## interstitial H near the interface of HfO2 on GaN(0001), 1.3 Å into the amorphous HfO2 from interface 1, the Ga face, (0001), of GaN against HfO2, bonded to 1 O at charge +1, bonded to 2 Hf at charge -1
HSE06 hybrid DFT results
remark: one site in one model; shallow levels aren't counted; includes a wider rearrangement of the stack
preferred charge state in the p-type limit (Fermi level at the GaN VBM): 1 e
stable charge state for the Fermi level at the GaN conduction band minimum: -1 e

## N-Si2 dangling bond near the polar GaN/Si3N4 interfaces, a-Si3N4/GaN(000-1) N-face, interface 2, 4.6 Å into the a-Si3N4
r2SCAN meta-GGA results
remark: one site in one model; shallow levels aren't counted
preferred charge state in the p-type limit (Fermi level at the GaN VBM): 0.00 e
stable charge state for the Fermi level at the GaN conduction band minimum: -1 e

## V_O–F complex near the SiO2/polar GaN interface, a-SiO2/GaN(0001) Ga-face, interface 1, 1.2 Å into the a-SiO2
HSE06 hybrid DFT results
remark: one site in one model; shallow levels aren't counted; includes a wider rearrangement of the stack
preferred charge state in the p-type limit (Fermi level at the GaN VBM): 1 e
stable charge state for the Fermi level at the GaN conduction band minimum: -1 e